Formula & Symmetry & Case & Theory & Remark & Result \\
\hline
Mg4Rh7As6 & Im-3m & Cu substituting for Mg, 1 in 8 & hybrid DFT (HSE06) & - & density of states within about 0.4 eV of the Fermi level 0.252 states/eV per atom \\
CdSiSb2 & I-42d & Ga substituting for Si, 1 in 8 & DFT-LDA & doubtful: it includes the strain energy of another functional's geometry & substitution energy -0.37 eV \\
Ca3La4 & - & (101) film, about 11 Å thick ({771} on the underlying cubic axes), with Li for the outermost Ca & hybrid DFT (HSE06) & - & theoretical band gap 0.00 eV \\
Cr2O3 & - & slab cut parallel to the (010) plane, ~8 Å thick, outermost Cr replaced by Mn & DFT (r2SCAN) & - & theoretical band gap 0.00 eV \\